{"compound": "TiNb2MoN4", "space_group": "P3m1, No. 156", "method": "GGA-PBE", "density of states N(E) averaged over approximately E_F ± 0.4 eV [states/eV per atom]": 0.411}
{"compound": "ordered HfS0.5SeTe0.5", "space_group": "P3m1, No. 156", "system": "neutral S_Hf (next to 3 Se and 3 Te), 24-site supercell", "method": "r2SCAN+D3(BJ)", "density of states N(E) averaged over approximately E_F ± 0.4 eV [states/eV per atom]": 0.115}
{"compound": "SnReS4", "space_group": "P-6m2, No. 187", "system": "Se_S (next to 3 Re), substitution level 1/16", "method": "r²SCAN", "density of states N(E) averaged over approximately E_F ± 0.4 eV [states/eV per atom]": 0.312}
{"compound": "Cd3SnTe4", "space_group": "P4/mmm", "system": "In substituting for Sn, 1 in 4", "method": "GGA-PBE", "density of states N(E) averaged over approximately E_F ± 0.4 eV [states/eV per atom]": 0.264}
{"compound": "HfZr5N6", "space_group": "C2/m, No. 12", "method": "PW91", "density of states N(E) averaged over approximately E_F ± 0.4 eV [states/eV per atom]": 0.298}
{"compound": "VNbSe4", "space_group": "P-6m2", "method": "LDA", "density of states N(E) averaged over approximately E_F ± 0.4 eV [states/eV per atom]": 0.685, "spin polarization near E_F [%]": -8.38, "largest on-site spin moment [Bohr magnetons]": 0.629}
{"compound": "Ti2CN", "space_group": "R-3m, No. 166", "method": "GGA-PBEsol", "density of states N(E) averaged over approximately E_F ± 0.4 eV [states/eV per atom]": 0.306}
{"compound": "NiTeSe", "space_group": "P3m1, No. 156", "system": "neutral V_Te, 27-site supercell", "method": "rev-vdW-DF2", "density of states N(E) averaged over approximately E_F ± 0.4 eV [states/eV per atom]": 0.581}
{"compound": "ordered SnSi1.5Ge0.5C2", "space_group": "Cm, No. 8", "system": "B_C (site 3 of 4), substitution level 1/12", "method": "r²SCAN", "density of states N(E) averaged over approximately E_F ± 0.4 eV [states/eV per atom]": 0.046}
{"compound": "InNa3O2", "space_group": "Pmmm, No. 47", "system": "Cd_In, substitution level 1/4", "method": "LDA", "density of states N(E) averaged over approximately E_F ± 0.4 eV [states/eV per atom]": 0.211}
{"compound": "CrFeNi4S8", "space_group": "F-43m, No. 216", "method": "r²SCAN", "density of states N(E) averaged over approximately E_F ± 0.4 eV [states/eV per atom]": 0.603}
{"compound": "Be24HfMn", "space_group": "C2/m, No. 12", "method": "GGA-PBEsol", "density of states N(E) averaged over approximately E_F ± 0.4 eV [states/eV per atom]": 0.210, "spin polarization near E_F [%]": -1.91, "largest on-site spin moment [Bohr magnetons]": 2.226}
{"compound": "NbSnSeS3", "space_group": "Pm", "method": "LDA", "density of states N(E) averaged over approximately E_F ± 0.4 eV [states/eV per atom]": 0.374}
{"compound": "Hf2TiN3", "space_group": "P-3m1, No. 164", "system": "neutral V_Hf (site 1 of 2), 48-site supercell", "method": "LAK", "density of states N(E) averaged over approximately E_F ± 0.4 eV [states/eV per atom]": 0.309}
{"compound": "Ta3C2N", "space_group": "R32, No. 155", "method": "LAK", "density of states N(E) averaged over approximately E_F ± 0.4 eV [states/eV per atom]": 0.633, "energy of mixing ΔE_mix (reference states: TaN and TaC, both in space group P-6m2) [meV per atom]": -16.62}
{"compound": "Fe3Al", "space_group": "Fm-3m", "method": "r²SCAN", "remark": "doubtful: the average over energy may be far from the value at the Fermi level itself, and can even change the other way", "density of states N(E) averaged over approximately E_F ± 0.4 eV [states/eV per atom]": 0.755, "spin polarization near E_F [%]": -54.02}
{"compound": "ordered Zr0.5Ti0.5N", "space_group": "R-3m, No. 166", "method": "r²SCAN", "density of states N(E) averaged over approximately E_F ± 0.4 eV [states/eV per atom]": 0.367}
{"compound": "ordered PtGe0.5Si0.5", "space_group": "P2_1/m, No. 11", "system": "Zn_Pt (site 2 of 2), dopant: Zn, 25%", "method": "GGA-PBE", "density of states N(E) averaged over approximately E_F ± 0.4 eV [states/eV per atom]": 0.296}
{"compound": "LaCu2", "space_group": "P6/mmm", "method": "RPBE", "density of states N(E) averaged over approximately E_F ± 0.4 eV [states/eV per atom]": 0.661}
{"compound": "fcc Au", "system": "Ag_Au, substitution level 1/27", "method": "GGA-PBE", "remark": "doubtful", "density of states N(E) averaged over approximately E_F ± 0.4 eV [states/eV per atom]": 0.340}
{"compound": "NbWTi2O8", "space_group": "Pm, No. 6", "system": "F_O (site 7 of 8), dopant: F, 12.5%", "method": "r²SCAN", "density of states N(E) averaged over approximately E_F ± 0.4 eV [states/eV per atom]": 0.473}
{"compound": "Si3C", "space_group": "P3m1, No. 156", "system": "N_C, substitution level 1/9", "method": "GFN1-xTB (tight binding)", "density of states N(E) averaged over approximately E_F ± 0.4 eV [states/eV per atom]": 0.217}
{"compound": "Zr2Pt3S3Se7", "space_group": "P3m1, No. 156", "method": "r2SCAN+D3(BJ)", "density of states N(E) averaged over approximately E_F ± 0.4 eV [states/eV per atom]": 0.109}
{"compound": "Pt6Ta2Si", "space_group": "P-6, No. 174", "method": "r²SCAN", "density of states N(E) averaged over approximately E_F ± 0.4 eV [states/eV per atom]": 0.518}